Simulation summary

Formula	Symmetry	Method	Remark	Total magnetic moment per atom [μB/atom]
Pt2LaH2	P6/mmm	r²SCAN	-	0.0
BiCuSr	P63/mmc	r²SCAN	-	0.0
BaMgCu2P2	P-3m1	r²SCAN	-	0.0
RuIr3B4	P63/mmc	r²SCAN	-	0.0
Be3ZnSe4	I-42m	HSE06	-	0.0
Ca2TeCl2	R-3m	r²SCAN+rVV10	-	0.0
MnNiSe2	P-3m1	r²SCAN	-	0.8
Ti8ScCl18	P2/m	r²SCAN+U+rVV10	the magnetic order is undecided	0.1
Bi2ZnPt2	Immm	r²SCAN	-	0.0
MnNaO3	R-3	r²SCAN+U	-	0.4
rhombohedral perovskite praseodymium orthoaluminate	-	HSE06	4f moments left out	0.0
NdCuW2O8	P-1	r²SCAN	4f moments left out	0.0